Ca$_{2}$La$_{3}$Ge$_{3}$ (No. 193)
functional: DFT (r2SCAN)
magnitude of the spin polarization at the Fermi level: 48 %